Simulation summary

Calculations on hexagonal Ca1 H1 I1 S1 [P63mc] with an optimally tuned hybrid (PBE-based, with a spin-orbit correction) yield a computed excess of the least direct gap over the band gap, by the optimally tuned hybrid of 0.42 eV.
Calculations on orthorhombic ordered Sn0.5Ge0.5O2 [Cmmm] with HSE yield a volume of 10.6 Å³ per atom.
Calculations on orthorhombic B4 Nb3 [Immm] with linear response in r2SCAN yield an electron-phonon coupling λ of 0.35.
With r²SCAN, we obtain for TaBr4Cl [P-1] a magnetic moment of 0.00 μB per atom.